Calculated properties

rev-vdW-DF2//r2SCAN+rVV10 run on OH-terminated monoclinic HfO₂(1̄11) (2.3 terminal and 2.3 bridging OH nm⁻²), tricarbonyl(trimethylenemethane)ruthenium adsorbed on a full inhibitor layer of (dimethylamino)trimethylsilane (bound by SiMe3(NMe2) + H* → SiC3H9* + C2H7N; 3.1 per nm²), simulation cell cross-section 1.31 nm² (remark: not checked against measurements) finished: molecular adsorption energy (negative if bound) = -0.36 eV
optB88-vdW//r2SCAN+rVV10 run on uncovered WC(0001) terminated by W, MoO2Cl2 adsorbed on a full inhibitor layer of aniline (bound by aniline → C6H6N* + ½ H2; 3.4 per nm²), less one molecule per cell,, simulation cell cross-section 0.88 nm² (remark: not checked against measurements; the layer has a lower form) finished: molecular adsorption energy (negative if bound) = -4.38 eV
HSE06-D3(BJ)//r2SCAN+rVV10 run on methylated amorphous SiO2 (a model of SiOCH), with 2.8 Si-CH3 and 1.4 OH per nm², bis(cyclopentadienyl)nickel adsorbed on a full inhibitor layer of (dimethylamino)trimethylsilane (bound by SiMe3(NMe2) + H* → SiC3H9* + C2H7N; 0.7 per nm²), 1.45 nm² cell (remark: not checked against measurements; one patch of a glass that a learned potential made; the slab may have a lower form) finished: molecular adsorption energy (negative if bound) = -0.66 eV
optB88-vdW//r2SCAN+rVV10 run on W (110), bare, bis(ethylbenzene)molybdenum adsorbed on a full inhibitor layer of aniline (bound by aniline → C6H6N* + ½ H2; 2.7 per nm²), less one molecule per cell,, simulation cell cross-section 1.48 nm² (remark: not checked against measurements; a structure isn't fully relaxed; crowded by its periodic images) finished: molecular adsorption energy (negative if bound) = -1.20 eV
optB88-vdW//r2SCAN+rVV10 run on bare TiN(100), tricarbonyl(trimethylenemethane)ruthenium adsorbed on a full inhibitor layer of benzoic acid (bound by PhCOOH → C7H5O2* + ½ H2; 5.6 per nm²), less one molecule per cell,, 1.78 nm² cell (remark: not checked against measurements) finished: molecular adsorption energy (negative if bound) = -0.52 eV
r2SCAN+rVV10 run on Mo(110), with half a layer of O in threefold hollows (2×1), tetrakis(dimethylamido)hafnium adsorbed on a full inhibitor layer of aniline (bound by aniline → C6H6N* + ½ H2; 3.9 per nm²), 1.82 nm² cell (remark: not checked against measurements) finished: molecular adsorption energy (negative if bound) = -0.81 eV
r2SCAN+rVV10 run on AlN(0001), with NH2 on three in four of the top Al atoms and NH3 on the rest, carrying the product of RuCpEt(CO)2 → Ru(C5H5)Et(CO)* + CO, H2 adsorbed, 1.00 nm² cell (remark: not checked against measurements; the polar slab has an unscreened field; the precursor's own reaction is doubtful) finished: molecular adsorption energy (negative if bound) = -0.09 eV
optB88-vdW//r2SCAN+rVV10 run on Ru (0001), bare, tricarbonyl(trimethylenemethane)ruthenium adsorbed on a full inhibitor layer of phenol (bound by phenol → C6H5O* + ½ H2; 2.5 per nm²), less one molecule per cell,, simulation cell cross-section 1.57 nm² (remark: not checked against measurements) finished: molecular adsorption energy (negative if bound) = -3.35 eV
r2SCAN+rVV10 run on a-TiO₂ with an OH site density of 4.1 sites/nm², TiCl4 adsorbed on a full inhibitor layer of acetylacetone (enol) (bound by Hacac + OH* → C5H7O2* + H2O; 2.0 per nm²), less one molecule per cell,, simulation cell cross-section 1.46 nm² (remark: not checked against measurements; a better pose may have been missed; one patch of a glass that a learned potential made) finished: molecular adsorption energy (negative if bound) = -0.95 eV
RPBE//r2SCAN+rVV10 run on Pt (111), bare, H2 adsorbed on a full inhibitor layer of butanethiol (bound by BuSH → C4H9S* + ½ H2; 5.4 per nm²), simulation cell cross-section 1.67 nm² (remark: r2SCAN+rVV10 missed its lab check on layers' densities and losses; the reference surface relaxed to a lower form) finished: molecular adsorption energy (negative if bound) = 0.02 eV
HSE06-D3(BJ)//r2SCAN+rVV10 run on clean, unfunctionalized surface of amorphous Al₂O₃, tetrakis(tert-butoxo)hafnium adsorbed, simulation cell cross-section 1.11 nm² (remark: not checked against measurements; crowded by its periodic images; one patch of a glass that a learned potential made) finished: molecular adsorption energy (negative if bound) = -4.00 eV
optB88-vdW//r2SCAN+rVV10 run on Cu (111), bare, (cyclopentadienyl)tris(dimethylamido)hafnium adsorbed on a full inhibitor layer of (dimethylamino)dimethyl(octyl)silane (bound by SiMe2(nOct)(NMe2) → SiC12H28N* + ½ H2; 1.3 per nm²), less one molecule per cell,, simulation cell cross-section 1.48 nm² (remark: not checked against measurements) finished: molecular adsorption energy (negative if bound) = -1.60 eV